DFT results

Y2HfGa2, (100) thin film, approximately 14 Å thick, indexed in the ordered unit cell, with Pb on the outermost Ga sites / optB88-vdW / density of states within about 0.2 eV of the Fermi energy 1.071 states/eV per atom